Simulation summary

Ba3Ag2S4 (C2/m, no. 12), electrons | HSE06 with spin–orbit coupling | S (900 K, doping 1e+18 cm⁻³): -593 μV K⁻¹ | S (900 K, doping 1e+19 cm⁻³): -398 μV K⁻¹ | S (900 K, doping 1e+20 cm⁻³): -221 μV K⁻¹ | S (900 K, doping 1e+21 cm⁻³): -78 μV K⁻¹
InB5O8(OH)2 (C2, no. 5) | r2SCAN meta-GGA | first moment of the normalized indium partial phonon density of states: 164 cm-1 | first moment of the normalized hydrogen partial phonon density of states: 1455 cm-1 | first moment of the normalized boron partial phonon density of states: 849 cm-1 | first moment of the normalized oxygen partial phonon density of states: 601 cm-1